Calculations on an extra Mo atom in amorphous SiO2 of ordinary density, built by bond switching (charge 0, mean over cells) with DFT (r2SCAN) (remark: not checked against measurements; the glass is a bond-switching model) yield an effective migration barrier over 10 Å, measured from the lowest site of 2.13 eV.

Calculations on Na interstitial in a-HfO₂ (charge state q = +1, arithmetic mean over cells) with DD-PBE0 on r2SCAN geometries (remark: not checked against measurements; a learned potential made the glass; a lower path may be missing) yield an effective migration barrier over 10 Å, measured from the lowest site of 2.76 eV.

With DD-PBE0 on r2SCAN geometries, we obtain for an extra Ti atom in silicon-rich hydrogenated amorphous silicon nitride (SiN:H) with 13% H (charge 0, mean over cells) (remark: not checked against measurements; the glass is a bond-switching model; an electronic state is unsure; a lower path may be missing) an effective migration barrier over 10 Å, measured from the lowest site of 3.46 eV.

Calculations on Rh interstitial in a-ZrSiO₄ (charge state q = +1, arithmetic mean over cells) with DFT (r2SCAN) (remark: not checked against measurements; a learned potential made the glass) yield an effective migration barrier over 10 Å, measured from the lowest site of 1.89 eV.

With HSE06 on r2SCAN geometries, we obtain for an Ge atom inserted into amorphous SiBCN containing 8% H (charge state q = 0, arithmetic mean over cells) (remark: not checked against measurements; the glass is a bond-switching model; the guest binds to a flaw of the glass in some cells; a lower path may be missing) an effective migration barrier over 10 Å, measured from the lowest site of 2.71 eV.

With HSE06 on r2SCAN geometries, we obtain for a single Ni impurity atom in a bond-switched amorphous SiO₂ network at ordinary density (charge state q = +1, arithmetic mean over cells) (remark: not checked against measurements; the glass is a bond-switching model) an effective migration barrier over 10 Å, measured from the lowest site of 0.85 eV.

Calculations on Nb interstitial in a-InGaZnO₄ (charge state q = +5, arithmetic mean over cells) with DD-PBE0 on r2SCAN geometries (remark: not checked against measurements; a learned potential made the glass; a saddle is unconfirmed; a lower path may be missing) yield an effective migration barrier over 10 Å, measured from the lowest site of 5.36 eV.

Calculations on an extra Co atom in amorphous LaAlO3 (charge 0, mean over cells) with DD-PBE0 on r2SCAN geometries (remark: not checked against measurements; a learned potential made the glass) yield an effective migration barrier over 10 Å, measured from the lowest site of 1.68 eV.